r²SCAN+rVV10 predicts that La5P4F [I4] (remark: metallic, and in good metals electrons carry most of the heat) has a bulk modulus divided by modulus of rigidity of 1.59, a vl of 4.73 km/s, a shear sound velocity of 2.77 km/s, an average speed of sound of 3.07 km/s, a θD of 308 K and a κph,min of 0.65 W/(m K).